Calculated properties

1. PbFI, two-dimensional crystal, +1% uniaxial strain in its plane, at right angles to a shortest lattice vector: SevenNet-0 (machine-learned potential) (remark: without LO-TO splitting) highest optical phonon frequency at Γ 239 cm^-1
2. tetragonal FeCo8 in I4/mmm, tetragonal: SevenNet-l3i5 (machine-learned potential) C44 141.8 GPa, Hill-averaged Poisson ratio 0.208, polycrystalline longitudinal sound velocity 5.049 km s⁻¹, polycrystalline transverse sound velocity 3.067 km s⁻¹, Debye temperature Θ_D from the average sound velocity 453.5 K
3. tetragonal Ba2PdCu3Ga4 in P-4m2, tetragonal: DFT (PBEsol) E_f -0.34 eV per atom
4. orthorhombic Fe7Ni in Pmmm, orthorhombic, -2.25% biaxial strain in the (001) plane, other dimensions held: DFT (PBEsol) magnetic moment 2.02 μB per atom
5. monoclinic Sc3AlN4 in P2/m, monoclinic, -0.75% biaxial strain in the (100) plane: r2SCAN meta-GGA largest N–ligand distance in the first coordination shell 2.272 Å, ε_zz (z normal to the (100) plane) 0.439 %
6. perovskite TlMnF3: PBEsol+SOC magnetic moment 0.00 μB per atom
7. chalcopyrite CuGaS2 in I-42d, +1.5% uniaxial strain along [100]: GW (G₀W₀@r2SCAN) calculated bandgap 1.64 eV [experiment: unstrained CuGaS2 (I-42d): band gap = 2.33 eV]
8. hexagonal InSnCrH6 in P-6m2, hexagonal: r2SCAN+rVV10 E_f 0.29 eV per atom